Simulation summary

RhCo$_{7}$ in #12, +2% uniaxial strain along [001]
functional: DFT-PBEsol
mean density of states in a window of roughly ±0.2 eV centred on E$_{F}$: 1.243 states/eV per atom
near-E$_{F}$ spin polarization: -60.31 %
highest spin magnetic moment among all atomic sites: 1.738 μB
strain-induced change in total energy: 3.982 meV atom⁻¹
uniaxial normal stress (compression negative): 5.787 GPa

CaCeFe$_{2}$O$_{6}$ in #155
functional: DFT-PBE
remark: doubtful
mean density of states in a window of roughly ±0.2 eV centred on E$_{F}$: 0.809 states/eV per atom
near-E$_{F}$ spin polarization: -68.50 %

HfTi$_{3}$Si$_{4}$ in #47
functional: WC
mean density of states in a window of roughly ±0.2 eV centred on E$_{F}$: 0.539 states/eV per atom

Pt$_{3}$Ge in #12, at 6 GPa
functional: DFT-PBE
remark: doubtful
mean density of states in a window of roughly ±0.2 eV centred on E$_{F}$: 0.247 states/eV per atom

WSiC$_{2}$ in #186
functional: DFT-PBE
mean density of states in a window of roughly ±0.2 eV centred on E$_{F}$: 0.354 states/eV per atom

TlSbPBr in R3m, +1.6% biaxial strain in the (0001) plane
functional: DFT-r2SCAN
mean density of states in a window of roughly ±0.2 eV centred on E$_{F}$: 0.074 states/eV per atom

PtSn$_{4}$ in #68
functional: rSCAN
mean density of states in a window of roughly ±0.2 eV centred on E$_{F}$: 0.280 states/eV per atom

La$_{2}$CoSnO$_{6}$ in #123, at 9 GPa
functional: DFT-PBEsol
remark: doubtful: the k-mesh, or the interpolation on it, may be too coarse
mean density of states in a window of roughly ±0.2 eV centred on E$_{F}$: 0.168 states/eV per atom
near-E$_{F}$ spin polarization: -19.10 %

L12 PtFe3 in Pm-3m
functional: PW91
mean density of states in a window of roughly ±0.2 eV centred on E$_{F}$: 1.133 states/eV per atom
near-E$_{F}$ spin polarization: -58.02 %
highest spin magnetic moment among all atomic sites: 2.751 μB
observed: ordered moment = 2.7 μB (ordered fcc, for Fe)

WMo3 in P4/mmm
functional: PW91
mean density of states in a window of roughly ±0.2 eV centred on E$_{F}$: 0.579 states/eV per atom

Co$_{2}$VSi in #225
functional: RPBE
mean density of states in a window of roughly ±0.2 eV centred on E$_{F}$: 0.786 states/eV per atom
mean Fermi velocity ⟨v$_{F}$⟩: 2.076 10⁵ m/s
near-E$_{F}$ spin polarization: 80.70 %
highest spin magnetic moment among all atomic sites: 1.102 μB

MoGeSi in #107, -1.2% biaxial strain in the (110) plane
functional: DFT-PBE
remark: doubtful
mean density of states in a window of roughly ±0.2 eV centred on E$_{F}$: 0.105 states/eV per atom

ScAlTe$_{2}$H$_{2}$ in #25, at 12 GPa
functional: vdW-DF-cx
mean density of states in a window of roughly ±0.2 eV centred on E$_{F}$: 0.176 states/eV per atom

W$_{6}$PdZn in #123, -2.4% uniaxial strain along [110]
functional: RPBE
mean density of states in a window of roughly ±0.2 eV centred on E$_{F}$: 0.624 states/eV per atom

Zr$_{3}$V$_{3}$C$_{4}$ in #156, on the lattice of Zr3Ti3C4
functional: DFT-PBEsol
remark: doubtful
mean density of states in a window of roughly ±0.2 eV centred on E$_{F}$: 0.564 states/eV per atom

TaMo$_{3}$ in #123
functional: DFT-PBE
mean density of states in a window of roughly ±0.2 eV centred on E$_{F}$: 0.496 states/eV per atom